Simulation summary

At the DFT-PBE level, O substituting for N (site 1 of 4) in HfTi2N3 (P-3m1) (16.7% O) shows an electronic DOS in a window of about ±0.4 eV centered on the Fermi energy of 0.414 states/eV per atom.
At the AM05 level, A15 Nb₃Bi shows an electronic DOS in a window of about ±0.4 eV centered on the Fermi energy of 0.673 states/eV per atom.
According to DFT-PBEsol, niobium on the hafnium site (site 2 of 2) in WHfO₄ (Pmmm) (site fraction 1/6) (remark: doubtful: the cells may differ in a second way, such as a distortion that only some of them made, so their differences needn't come from the stated change) has an electronic DOS in a window of about ±0.4 eV centered on the Fermi energy of 0.478 states/eV per atom.
According to DFT-PBEsol, a neutral vacant carbon site (site 3 of 3) in HfTaNbC₃ (Imm2) (30-atom host supercell) has an electronic DOS in a window of about ±0.4 eV centered on the Fermi energy of 0.285 states/eV per atom.
At the DFT-PBEsol level, a neutral vacant nitrogen site (site 2 of 2) in Nb₅C₂N₃ (P6̄m2) (40-atom host supercell) shows an electronic DOS in a window of about ±0.4 eV centered on the Fermi energy of 0.430 states/eV per atom.
At the DFT-PBE level, Li₂LaAl (Fm3̄m) shows an electronic DOS in a window of about ±0.4 eV centered on the Fermi energy of 0.426 states/eV per atom.
At the DFT (r2SCAN) level, a neutral vacant carbon site in Hf₂ZrCN₂ (Imm2) (30-atom host supercell) shows an electronic DOS in a window of about ±0.4 eV centered on the Fermi energy of 0.265 states/eV per atom.
At the DFT-PBE level, Sb substituting for Se in a sheet of PtSe2 (7.14% Sb) shows an electronic DOS in a window of about ±0.4 eV centered on the Fermi energy of 0.262 states/eV per atom.
At the DFT (LDA) level, Hf₄CN₃ (Pm3̄m) (remark: doubtful) shows an electronic DOS in a window of about ±0.4 eV centered on the Fermi energy of 0.256 states/eV per atom.
At the WC level, RuNi₂Al₃ (P2/m) shows an electronic DOS in a window of about ±0.4 eV centered on the Fermi energy of 0.408 states/eV per atom.
According to DFT-PBEsol, Hf substituting for Ti (site 1 of 2) in Ti2TaNbRu4 (P4/mmm) (12.5% Hf) has an electronic DOS in a window of about ±0.4 eV centered on the Fermi energy of 0.791 states/eV per atom.
According to SCAN, titanium(III) nitride (TiN) (P6₃/mmc) has an electronic DOS in a window of about ±0.4 eV centered on the Fermi energy of 0.345 states/eV per atom.
At the DFT-PBE level, yttrium on the scandium site in NiAs-type scandium monotelluride (+1% (0001) epitaxial strain, dopant fraction 1/18) shows an electronic DOS in a window of about ±0.4 eV centered on the Fermi energy of 0.743 states/eV per atom.
According to DFT (r2SCAN), neutral interstitial nitrogen in rock salt zirconium(III) nitride (32-atom host supercell) has an electronic DOS in a window of about ±0.4 eV centered on the Fermi energy of 0.317 states/eV per atom.
According to rev-vdW-DF2, bismuth on the selenium site in TaWS₂Se₂ (P6̄m2) (site fraction 1/8) (remark: doubtful) has an electronic DOS in a window of about ±0.4 eV centered on the Fermi energy of 0.474 states/eV per atom.
At the rev-vdW-DF2 level, Fe4AsP (P4mm) (remark: not the ground state) shows an electronic DOS in a window of about ±0.4 eV centered on the Fermi energy of 1.025 states/eV per atom, a spin polarisation in the vicinity of the Fermi level of -52.20 % and a largest local spin magnetic moment μ_spin of 2.291 Bohr magnetons.